Relaxed structures from a DFT study of Cu on Ga's site at the P core of the 30° Shockley partial in GaP (F-43m)

They can include metastable forms and reference structures, such as a clean host or a free molecule. Learned potentials proposed many of the starting structures, and made any amorphous part.

The defect in the dipole's cell (CuGa287P288, net moment 2 μB), relaxed in r2SCAN:
576
Lattice="20.6184 -18.908 0.9328 19.5518 18.908 -0.8187 0 0 15.4207" pbc="T T T"
P 12.015 9.038 -0.349
Ga 27.623 9.846 -0.271
P 16.532 5.892 -0.18
Ga 25.435 6.683 -0.192
P 18.738 9.032 -0.159
P 25.413 9.039 -0.197
Ga 14.257 9.816 -0.23
Ga 20.965 9.816 -0.151
P 14.285 12.186 -0.206
P 21.068 2.742 -0.065
Ga 16.589 3.534 -0.115
Ga 23.28 3.534 -0.087
P 23.222 5.892 -0.143
Ga 18.76 6.672 -0.145
P 20.969 12.176 -0.118
Ga 16.527 12.966 -0.132
Ga 23.191 12.964 -0.142
P 16.59 15.33 -0.051
P 23.215 15.321 -0.071
Ga 14.611 0.375 0.036
Ga 21.178 0.384 0.05
Ga 18.834 16.132 -0.023
Ga 25.828 -2.751 0.237
P 12.459 -0.358 0.236
Ga 12.493 -2.718 0.31
P 28.168 -6.677 0.389
P 30.425 -3.457 0.395
Ga 10.32 -6.018 0.466
Ga 30.407 -5.851 0.481
P 10.358 -3.705 0.484
P 8.076 -6.723 0.578
Ga 5.869 -2.78 0.695
Ga 32.693 -2.719 0.815
P 5.899 -0.409 0.821
Ga 3.758 0.422 0.924
P 39.634 -0.407 1.051
Ga 37.433 0.399 1.105
P 32.878 -0.363 1.204
P 4.056 2.771 1.151
Ga 6.334 3.531 1.218
P 6.385 5.898 1.315
Ga 33.177 3.622 1.435
P 33.202 5.965 1.475
Ga 8.644 6.647 1.493
P 10.95 2.61 1.56
P 30.963 2.899 1.619
P 13.148 5.858 1.646
Ga 28.755 6.74 1.614
P 28.745 9.083 1.635
Ga 10.893 9.845 1.555
P 9.281 -0.514 1.686
Ga 13.162 3.469 1.704
P 26.558 5.909 1.727
Ga 15.384 6.656 1.731
P 15.379 9.026 1.71
Ga 24.3 9.821 1.739
P 17.72 2.743 1.837
P 24.402 2.748 1.844
Ga 26.604 3.55 1.784
P 19.882 5.887 1.791
Ga 22.103 6.673 1.785
P 22.08 9.032 1.773
Ga 17.615 9.812 1.765
P 17.633 12.177 1.798
P 24.3 12.177 1.767
Ga 19.866 12.966 1.819
P 28.905 -0.394 1.925
Ga 24.531 0.391 1.948
Ga 19.939 3.528 1.85
P 19.917 15.329 1.898
Ga 22.147 16.13 1.883
P 15.648 -0.399 2.031
P 22.325 -0.405 1.979
Ga 17.851 0.386 1.994
P 18.01 -16.141 2.113
Ga 20.237 -15.343 2.083
P 20.235 -3.543 2.11
Ga 15.773 -2.752 2.138
Ga 22.456 -2.762 2.114
Cu 11.312 0.395 2.067
P 20.297 -12.983 2.162
Ga 15.869 -12.172 2.219
Ga 22.531 -12.199 2.172
P 15.869 -9.819 2.246
P 22.551 -9.836 2.202
Ga 24.788 -9.057 2.245
Ga 18.091 -9.039 2.204
P 18.068 -6.683 2.19
P 24.78 -6.692 2.221
Ga 20.291 -5.901 2.174
P 13.569 -3.545 2.238
P 26.977 -3.538 2.204
Ga 30.963 0.635 2.168
Ga 13.613 -5.898 2.269
Ga 27.016 -5.905 2.29
Ga 9.204 -2.809 2.325
Ga 29.211 -2.729 2.253
P 29.279 -9.874 2.389
Ga 11.419 -9.058 2.374
P 11.406 -6.712 2.407
P 31.533 -6.677 2.442
Ga 6.965 -5.939 2.517
Ga 33.785 -5.923 2.644
P 6.99 -3.59 2.568
Ga 7.239 0.362 2.619
P 33.839 -3.555 2.724
Ga 36.105 -2.783 2.818
P 2.727 -0.409 2.858
Ga 0.533 0.402 2.911
P 36.335 -0.42 3.017
Ga 34.154 0.38 3.099
P 7.487 2.693 3.132
P 34.255 2.763 3.317
Ga 9.787 3.381 3.428
P 9.776 5.8 3.441
Ga 32.098 6.735 3.423
P 29.859 6.027 3.542
Ga 12.007 6.638 3.547
P 12.013 9.027 3.506
Ga 29.871 3.709 3.551
Ga 14.253 9.814 3.626
Ga 27.631 9.844 3.58
P 14.329 2.716 3.68
P 27.72 2.765 3.705
Ga 16.561 3.511 3.738
P 16.519 5.876 3.674
P 23.227 5.892 3.711
Ga 18.75 6.664 3.709
Ga 25.441 6.689 3.66
P 18.736 9.027 3.695
P 25.416 9.044 3.656
Ga 20.965 9.816 3.703
P 14.276 12.187 3.652
P 20.979 12.179 3.735
Ga 16.519 12.964 3.728
Ga 23.205 12.972 3.71
P 21.073 2.743 3.787
Ga 23.282 3.534 3.766
P 16.574 15.328 3.815
P 23.257 15.335 3.781
Ga 18.815 16.127 3.838
P 19.006 -0.403 3.913
P 25.606 -0.407 3.914
Ga 14.419 0.355 3.921
Ga 21.209 0.386 3.897
Ga 27.789 0.389 3.851
P 21.331 -16.139 4.006
Ga 23.574 -15.344 4.018
Ga 19.113 -2.759 4.03
P 12.191 -0.441 3.992
Ga 16.914 -15.34 4.059
P 16.963 -12.978 4.131
P 23.641 -12.983 4.103
Ga 19.189 -12.191 4.098
P 19.2 -9.831 4.128
Ga 21.43 -9.049 4.126
P 21.412 -6.689 4.11
Ga 16.954 -5.901 4.12
Ga 23.643 -5.911 4.134
P 23.589 -3.551 4.064
P 16.903 -3.547 4.062
Ga 25.817 -2.761 4.098
Ga 25.887 -12.208 4.165
P 25.916 -9.838 4.186
Ga 14.761 -9.04 4.186
P 14.739 -6.69 4.18
P 28.171 -6.676 4.243
P 30.438 -3.46 4.247
Ga 12.457 -2.75 4.175
P 12.546 -9.835 4.269
Ga 28.161 -9.059 4.29
Ga 10.262 -5.882 4.322
Ga 30.412 -5.854 4.335
P 10.228 -3.5 4.335
P 8.064 -6.713 4.43
Ga 5.94 -2.786 4.539
P 6.183 -0.421 4.63
Ga 32.723 -2.751 4.653
Ga 3.944 0.393 4.748
Ga 30.984 0.632 4.797
P 39.576 -0.41 4.926
P 33.039 -0.412 5.03
Ga 37.382 0.402 4.99
P 4.087 2.757 4.997
Ga 6.351 3.522 5.051
P 6.394 5.891 5.159
Ga 33.193 3.621 5.266
P 33.207 5.964 5.331
Ga 8.65 6.637 5.333
P 30.988 2.881 5.425
Ga 10.894 9.844 5.407
P 10.939 2.64 5.482
P 13.145 5.859 5.508
Ga 28.75 6.745 5.494
P 28.742 9.085 5.498
Ga 13.18 3.483 5.576
Ga 26.597 3.554 5.621
P 19.881 5.885 5.643
P 26.553 5.911 5.583
Ga 15.384 6.655 5.586
Ga 22.102 6.67 5.636
P 15.379 9.024 5.564
P 22.076 9.027 5.627
Ga 17.616 9.809 5.619
Ga 24.296 9.811 5.594
P 17.637 12.174 5.649
P 24.289 12.165 5.628
P 29.053 -0.351 5.749
P 17.72 2.741 5.684
P 24.397 2.748 5.701
Ga 19.94 3.526 5.7
Ga 19.869 12.966 5.669
P 19.924 15.329 5.743
Ga 22.154 16.135 5.723
P 15.667 -0.41 5.823
Ga 17.867 0.384 5.812
Ga 24.508 0.39 5.83
Ga 20.228 -15.341 5.943
P 22.308 -0.407 5.851
P 17.998 -16.139 5.974
P 20.293 -12.98 6.018
Ga 22.526 -12.192 6.029
Ga 20.29 -5.903 6.033
P 20.233 -3.545 5.972
Ga 15.781 -2.762 5.981
Ga 22.454 -2.764 5.973
Ga 11.206 0.317 6.011
Ga 15.872 -12.171 6.074
P 15.869 -9.819 6.106
P 22.551 -9.83 6.057
Ga 24.79 -9.051 6.101
Ga 18.091 -9.04 6.062
P 18.067 -6.684 6.051
P 24.786 -6.685 6.076
Ga 13.621 -5.926 6.115
Ga 27.024 -5.895 6.144
P 13.584 -3.58 6.067
P 26.995 -3.525 6.056
Ga 29.232 -2.698 6.097
P 29.282 -9.882 6.237
Ga 11.419 -9.067 6.197
P 11.408 -6.724 6.197
P 31.531 -6.677 6.298
Ga 6.952 -5.966 6.382
Ga 9.165 -2.885 6.382
Ga 33.78 -5.918 6.507
P 6.953 -3.622 6.46
P 33.825 -3.547 6.6
P 2.761 -0.402 6.648
Ga 36.088 -2.77 6.683
Ga 0.56 0.403 6.719
Ga 7.09 0.398 6.681
P 36.256 -0.401 6.906
Ga 34.053 0.437 7.018
P 7.462 2.731 7.005
P 9.167 -0.596 7.067
P 34.235 2.795 7.184
Ga 9.765 3.442 7.325
P 9.767 5.832 7.306
Ga 32.089 6.739 7.278
Ga 29.883 3.602 7.387
P 29.874 5.956 7.389
Ga 12.008 6.652 7.406
P 12.014 9.035 7.361
Ga 27.619 9.836 7.438
P 14.368 2.732 7.543
P 16.529 5.89 7.53
Ga 25.433 6.679 7.518
P 25.409 9.033 7.512
Ga 14.258 9.815 7.479
P 14.284 12.185 7.504
Ga 27.882 0.432 7.649
P 21.066 2.741 7.643
P 27.707 2.779 7.553
Ga 16.589 3.53 7.593
Ga 23.278 3.532 7.622
P 23.219 5.889 7.567
Ga 18.758 6.67 7.564
P 18.737 9.03 7.551
Ga 20.964 9.814 7.559
P 20.968 12.174 7.592
Ga 16.527 12.966 7.578
Ga 23.19 12.961 7.567
P 23.213 15.319 7.639
P 25.676 -0.394 7.747
P 16.59 15.33 7.659
Ga 18.834 16.131 7.688
P 18.967 -0.401 7.774
Ga 14.626 0.384 7.758
Ga 21.178 0.383 7.759
P 21.34 -16.14 7.852
Ga 16.908 -15.337 7.921
Ga 23.583 -15.347 7.861
P 23.645 -12.985 7.949
P 16.889 -3.545 7.921
P 23.6 -3.544 7.917
Ga 19.103 -2.758 7.887
Ga 25.828 -2.751 7.946
P 12.472 -0.449 7.864
P 16.962 -12.976 7.989
Ga 19.188 -12.191 7.955
Ga 25.893 -12.216 8.013
P 19.203 -9.831 7.984
P 25.917 -9.844 8.038
Ga 14.751 -9.044 8.046
Ga 21.432 -9.047 7.983
P 14.727 -6.692 8.045
P 21.418 -6.687 7.965
Ga 16.944 -5.901 7.978
Ga 23.649 -5.906 7.988
Ga 12.501 -2.809 8.004
P 12.526 -9.817 8.126
Ga 28.162 -9.065 8.141
P 28.169 -6.68 8.097
P 30.425 -3.458 8.104
Ga 10.318 -6.051 8.169
Ga 30.407 -5.852 8.19
P 10.348 -3.741 8.18
P 8.071 -6.734 8.286
Ga 5.868 -2.789 8.402
Ga 32.693 -2.72 8.524
P 5.909 -0.413 8.534
Ga 3.762 0.421 8.636
P 39.634 -0.407 8.762
Ga 37.433 0.4 8.815
P 32.877 -0.364 8.914
P 4.06 2.77 8.861
Ga 6.336 3.534 8.925
P 6.385 5.899 9.024
Ga 33.176 3.622 9.146
P 33.201 5.966 9.187
Ga 8.643 6.648 9.2
P 9.216 -0.602 9.331
P 10.984 2.69 9.326
P 30.962 2.9 9.33
Ga 28.754 6.739 9.325
P 28.744 9.081 9.346
Ga 10.894 9.847 9.264
Ga 13.212 3.518 9.433
P 13.16 5.884 9.361
P 26.557 5.908 9.438
Ga 15.396 6.67 9.443
P 15.384 9.036 9.421
Ga 24.298 9.816 9.449
P 17.722 2.744 9.547
Ga 26.603 3.55 9.494
P 19.882 5.887 9.501
Ga 22.103 6.672 9.495
P 22.078 9.03 9.483
Ga 17.619 9.817 9.475
P 17.636 12.181 9.508
P 24.296 12.172 9.478
Ga 19.868 12.968 9.529
P 28.905 -0.394 9.636
P 24.402 2.748 9.554
Ga 19.943 3.528 9.56
P 19.919 15.33 9.608
Ga 22.148 16.13 9.594
P 15.653 -0.401 9.744
P 22.327 -0.405 9.687
Ga 11.312 0.368 9.718
Ga 17.861 0.389 9.703
Ga 24.533 0.39 9.657
P 18.01 -16.141 9.824
Ga 20.237 -15.343 9.794
P 20.237 -3.545 9.822
Ga 15.779 -2.758 9.849
Ga 22.458 -2.762 9.824
P 20.297 -12.983 9.872
Ga 15.868 -12.172 9.932
Ga 22.531 -12.199 9.882
P 22.551 -9.836 9.912
Ga 18.091 -9.041 9.915
P 18.07 -6.685 9.902
P 24.78 -6.691 9.931
Ga 20.292 -5.902 9.885
P 26.977 -3.539 9.913
Ga 30.963 0.636 9.877
P 15.869 -9.82 9.962
Ga 24.788 -9.056 9.954
Ga 13.614 -5.914 9.984
Ga 27.017 -5.905 9.999
P 13.574 -3.559 9.951
Ga 9.196 -2.885 10.033
Ga 29.211 -2.729 9.963
P 29.28 -9.874 10.097
Ga 11.419 -9.062 10.087
P 11.404 -6.716 10.12
P 31.533 -6.676 10.151
Ga 6.959 -5.955 10.227
P 6.977 -3.606 10.279
Ga 7.217 0.387 10.343
Ga 33.785 -5.922 10.354
P 33.839 -3.555 10.434
Ga 36.105 -2.782 10.528
P 2.731 -0.408 10.569
Ga 0.534 0.403 10.621
P 36.334 -0.42 10.727
Ga 34.153 0.38 10.809
P 7.501 2.708 10.842
P 34.254 2.763 11.027
Ga 32.097 6.737 11.136
Ga 9.789 3.434 11.188
P 9.774 5.829 11.16
P 12.014 9.037 11.218
Ga 29.87 3.709 11.262
P 29.858 6.028 11.253
Ga 12.012 6.654 11.265
Ga 14.256 9.82 11.337
Ga 27.633 9.845 11.292
P 14.349 2.738 11.405
P 27.72 2.766 11.416
P 16.526 5.886 11.387
P 23.228 5.894 11.421
Ga 18.757 6.67 11.421
Ga 25.442 6.69 11.371
P 18.74 9.032 11.405
P 25.417 9.045 11.367
Ga 20.968 9.819 11.415
P 14.278 12.191 11.363
P 20.981 12.182 11.446
Ga 16.521 12.967 11.438
Ga 23.207 12.973 11.423
P 21.075 2.744 11.497
Ga 16.583 3.524 11.455
Ga 23.285 3.535 11.476
P 16.575 15.33 11.525
P 23.26 15.337 11.492
Ga 18.816 16.128 11.548
P 19.014 -0.402 11.621
P 25.606 -0.407 11.624
Ga 14.471 0.386 11.643
Ga 21.215 0.388 11.606
Ga 27.789 0.389 11.561
P 21.331 -16.139 11.715
Ga 23.574 -15.344 11.728
Ga 19.116 -2.758 11.74
Ga 16.914 -15.34 11.77
P 16.964 -12.978 11.842
P 23.641 -12.982 11.812
Ga 19.189 -12.192 11.808
P 19.201 -9.831 11.839
Ga 21.43 -9.049 11.837
P 21.414 -6.689 11.821
Ga 16.955 -5.902 11.831
Ga 23.645 -5.911 11.845
P 23.591 -3.551 11.774
P 16.905 -3.548 11.773
Ga 25.818 -2.761 11.808
P 12.229 -0.407 11.77
Ga 25.886 -12.205 11.875
P 25.915 -9.836 11.895
Ga 14.759 -9.038 11.901
P 14.737 -6.685 11.9
Ga 12.443 -2.756 11.866
P 12.545 -9.832 11.984
Ga 28.16 -9.054 11.997
P 28.17 -6.673 11.952
Ga 10.262 -5.88 12.038
Ga 30.412 -5.852 12.044
P 30.438 -3.459 11.957
P 8.064 -6.712 12.143
P 10.221 -3.492 12.059
Ga 5.943 -2.785 12.255
P 6.191 -0.419 12.349
Ga 32.724 -2.751 12.363
Ga 3.945 0.395 12.46
Ga 30.983 0.632 12.509
P 39.575 -0.409 12.634
P 33.038 -0.412 12.74
Ga 37.381 0.402 12.699
P 4.088 2.759 12.706
Ga 6.349 3.527 12.769
P 6.393 5.897 12.867
Ga 33.193 3.621 12.977
P 33.207 5.965 13.042
Ga 8.644 6.659 13.048
P 30.988 2.882 13.136
Ga 10.894 9.85 13.12
P 10.94 2.669 13.208
P 13.149 5.871 13.221
Ga 28.751 6.749 13.205
P 28.744 9.09 13.21
Ga 13.187 3.497 13.303
Ga 26.598 3.556 13.332
P 26.554 5.914 13.294
Ga 15.388 6.662 13.299
Ga 22.106 6.673 13.348
P 15.382 9.03 13.275
P 22.079 9.031 13.338
Ga 17.618 9.813 13.33
Ga 24.299 9.816 13.305
P 24.293 12.17 13.339
P 17.73 2.746 13.399
P 24.398 2.749 13.412
Ga 19.947 3.53 13.413
P 19.885 5.889 13.355
P 17.639 12.177 13.36
Ga 19.871 12.968 13.38
Ga 22.155 16.136 13.435
P 15.686 -0.405 13.532
P 29.052 -0.351 13.46
Ga 17.88 0.39 13.52
Ga 24.509 0.391 13.541
P 19.925 15.33 13.453
P 22.309 -0.406 13.562
P 17.998 -16.139 13.684
Ga 20.228 -15.34 13.653
P 20.293 -12.98 13.728
Ga 22.527 -12.192 13.739
Ga 20.291 -5.902 13.743
P 20.234 -3.545 13.683
Ga 15.777 -2.758 13.687
Ga 22.454 -2.763 13.683
Ga 15.872 -12.171 13.785
P 15.87 -9.818 13.818
P 22.552 -9.83 13.767
Ga 24.79 -9.051 13.812
Ga 18.092 -9.039 13.773
P 18.068 -6.683 13.762
P 24.786 -6.685 13.787
Ga 13.614 -5.897 13.828
P 13.569 -3.54 13.783
P 26.995 -3.524 13.767
Ga 29.232 -2.697 13.807
Ga 11.205 0.366 13.814
P 29.279 -9.867 13.948
Ga 11.419 -9.056 13.911
P 11.406 -6.71 13.915
Ga 27.025 -5.894 13.855
P 31.531 -6.673 14.01
Ga 6.956 -5.957 14.096
Ga 9.164 -2.845 14.12
Ga 33.781 -5.916 14.218
P 6.959 -3.613 14.175
P 33.826 -3.545 14.31
Ga 36.089 -2.769 14.393
P 2.758 -0.401 14.356
Ga 0.558 0.403 14.427
Ga 7.099 0.409 14.405
P 36.256 -0.401 14.616
Ga 34.053 0.437 14.728
P 7.461 2.744 14.715
P 9.167 -0.566 14.826
P 34.235 2.795 14.894
P 9.761 5.852 15.01
Ga 32.09 6.741 14.988
Ga 9.764 3.466 15.062
Ga 29.883 3.603 15.098
P 29.875 5.958 15.1
Ga 12.005 6.655 15.121
P 14.376 2.731 15.251
P 27.707 2.779 15.263
Ga 27.882 0.432 15.36
P 18.968 -0.399 15.487
P 25.675 -0.394 15.459
P 21.339 -16.139 15.561
Ga 16.909 -15.337 15.631
Ga 23.582 -15.346 15.573
P 16.886 -3.541 15.629
P 23.6 -3.544 15.628
Ga 19.1 -2.756 15.596
P 16.963 -12.976 15.699
P 23.645 -12.984 15.659
Ga 19.189 -12.191 15.666
Ga 25.893 -12.216 15.726
P 19.204 -9.831 15.694
P 25.917 -9.844 15.749
Ga 21.433 -9.047 15.693
P 21.418 -6.686 15.676
Ga 16.943 -5.896 15.687
Ga 23.649 -5.906 15.699
P 12.527 -9.814 15.836
Ga 14.749 -9.035 15.753
P 14.723 -6.68 15.751
Ga 28.16 -9.06 15.854
